Formula	Symmetry	Case	Theory	Result
HgAs<sub>2</sub>O<sub>6</sub>	#162	(0001) in-plane biaxial strain of +2.25%	PET-OMat-S (machine-learned potential)	energy relative to the unstrained cell 12.59 meV/atom; mean in-plane stress, positive in tension 7.233 GPa
Zr<sub>3</sub>HfO<sub>8</sub>	#115	(001) in-plane biaxial strain of +1.5%	PBEsol	energy relative to the unstrained cell 8.291 meV/atom; mean in-plane stress, positive in tension 8.282 GPa
LiCaGaAs<sub>2</sub>	#156	-3.6% biaxial (0001) strain at constant perpendicular cell length	r2SCAN	energy relative to the unstrained cell 25.42 meV/atom; mean in-plane stress, positive in tension -5.742 GPa
AlB<sub>4</sub>N<sub>4</sub>P	#160	(0001) in-plane biaxial strain of +0.75%	GFN1-xTB (tight binding)	energy relative to the unstrained cell 1.168 meV/atom; mean in-plane stress, positive in tension 3.286 GPa
Na<sub>6</sub>PBi	#187	(0001) in-plane biaxial strain of +0.75%	r2SCAN	energy relative to the unstrained cell 3.380 meV/atom; mean in-plane stress, positive in tension 0.445 GPa
Sn<sub>7</sub>Si	#156	(0001) in-plane biaxial strain of +1.5%	SevenNet-0 (machine-learned potential)	energy relative to the unstrained cell 2.937 meV/atom; mean in-plane stress, positive in tension 0.895 GPa
WSeTe	-	2D form, +1% in-plane biaxial strain	PBE	energy relative to the unstrained cell 2.578 meV/atom; mean in-plane stress, positive in tension 1.182 N/m
Tl2SnCl6	Fm-3m	+1.6% biaxial strain in the (110) plane, other dimensions held	PBE	energy relative to the unstrained cell 0.938 meV/atom; mean in-plane stress, positive in tension 0.246 GPa
GeBi2Sb2Te7	P3m1	+1.5% biaxial strain in the (0001) plane	rev-vdW-DF2	energy relative to the unstrained cell 2.894 meV/atom; mean in-plane stress, positive in tension 0.957 GPa
WC (tungsten carbide)	#63	-3.6% uniaxial deformation along [100], cell otherwise fixed	SevenNet-l3i5 (machine-learned potential)	energy relative to the unstrained cell 27.28 meV/atom; uniaxial stress, positive in tension -24.07 GPa
Mo<sub>4</sub>S<sub>5</sub>Se<sub>3</sub>	#156	+2% biaxial (0001) strain at constant perpendicular cell length	r²SCAN+D3(BJ)	energy relative to the unstrained cell 12.17 meV/atom; mean in-plane stress, positive in tension 4.980 GPa
ScInN<sub>2</sub>	#166	(10-10) in-plane biaxial strain of +1%	PBEsol	energy relative to the unstrained cell 2.753 meV/atom; mean in-plane stress, positive in tension 3.830 GPa
GeSi<sub>3</sub>	#156	(10-10) in-plane biaxial strain of +1%	GFN1-xTB (tight binding)	energy relative to the unstrained cell 2.236 meV/atom; mean in-plane stress, positive in tension 1.566 GPa
SiO<sub>2</sub> (silica)	#15	(001) in-plane biaxial strain of -1.5%	PBE	energy relative to the unstrained cell 1.849 meV/atom; mean in-plane stress, positive in tension -1.078 GPa
B1 scandium nitride	-	(001) in-plane biaxial strain of -3%	r2SCAN	energy relative to the unstrained cell 35.65 meV/atom; mean in-plane stress, positive in tension -17.28 GPa
Ru6Rh7Co	P3m1	+1% biaxial strain in the (0001) plane	MACE-MPA-0 (machine-learned potential)	energy relative to the unstrained cell 5.371 meV/atom; mean in-plane stress, positive in tension 6.076 GPa
SnGe3O8	C2/m	+0.5% biaxial strain in the (001) plane	rigid-ion Morse (force field)	energy relative to the unstrained cell 0.710 meV/atom; mean in-plane stress, positive in tension 2.282 GPa
YScSi<sub>2</sub>O<sub>7</sub>	#5	+1% biaxial (001) strain at constant perpendicular cell length	PET-OMAD-S (machine-learned potential)	energy relative to the unstrained cell 2.494 meV/atom; mean in-plane stress, positive in tension 3.236 GPa
tetragonal HfNbO4	P-4m2	+1.5% strain along [100], no Poisson relaxation	PET-OMat-S (machine-learned potential)	energy relative to the unstrained cell 2.690 meV/atom; uniaxial stress, positive in tension 5.099 GPa
Ga<sub>2</sub>S<sub>2</sub>Te	#109	(001) in-plane biaxial strain of +0.8%	PBEsol	energy relative to the unstrained cell 0.474 meV/atom; mean in-plane stress, positive in tension 0.501 GPa
willemite-II silicon nitride	-	+1.2% strain applied along the [111] axis	MACE-MPA-0 (machine-learned potential)	energy relative to the unstrained cell 2.154 meV/atom; uniaxial stress, positive in tension 5.866 GPa
InGa<sub>3</sub>Al<sub>2</sub>P<sub>2</sub>As<sub>4</sub>	#1	+1% strain applied along the [100] axis	PET-OMat-S (machine-learned potential)	energy relative to the unstrained cell 0.652 meV/atom; uniaxial stress, positive in tension 0.935 GPa
LiSc<sub>2</sub>Ga<sub>2</sub>	#127	(100) in-plane biaxial strain of +2.4%	PBE	energy relative to the unstrained cell 6.906 meV/atom; mean in-plane stress, positive in tension 2.369 GPa
ZrPdSn	#216	(111) in-plane biaxial strain of -0.75%	MACE-MPA-0 (machine-learned potential)	energy relative to the unstrained cell 1.526 meV/atom; mean in-plane stress, positive in tension -1.519 GPa
cubic barium fluoride	-	+1.6% uniaxial deformation along [111], cell otherwise fixed	PBE	energy relative to the unstrained cell 1.301 meV/atom; uniaxial stress, positive in tension 1.300 GPa
In<sub>2</sub>AlAs<sub>3</sub>	#156	-1.2% strain applied along the [11-20] axis	MACE-MPA-0 (machine-learned potential)	energy relative to the unstrained cell 0.792 meV/atom; uniaxial stress, positive in tension -0.776 GPa
TaRuCo2	P4/mmm	+5.4% shear strain between [110] and [001]	MACE-MPA-0 (machine-learned potential)	energy relative to the unstrained cell 18.11 meV/atom; shear stress 8.145 GPa
RbZn4As3	P4/mmm	-1.6% uniaxial strain along [110]	rev-vdW-DF2	energy relative to the unstrained cell 0.030 meV/atom; uniaxial stress, positive in tension -0.627 GPa
NiAs-type titanium monosulfide	-	+3% strain applied along the [11-20] axis	SevenNet-0 (machine-learned potential)	energy relative to the unstrained cell 4.828 meV/atom; uniaxial stress, positive in tension 3.344 GPa
TaNbO<sub>5</sub>	#6	(001) in-plane biaxial strain of -0.8%	PET-OMAD-S (machine-learned potential)	energy relative to the unstrained cell 2.071 meV/atom; mean in-plane stress, positive in tension -2.958 GPa
Ga<sub>3</sub>AlN<sub>4</sub>	#215	+0.5% strain applied along the [111] axis	PBE	energy relative to the unstrained cell 0.295 meV/atom; uniaxial stress, positive in tension 1.764 GPa
Hg<sub>2</sub>Zn<sub>5</sub>S<sub>6</sub>Te	#160	(0001) in-plane biaxial strain of -2%	r²SCAN+D3(BJ)	energy relative to the unstrained cell 6.813 meV/atom; mean in-plane stress, positive in tension -2.401 GPa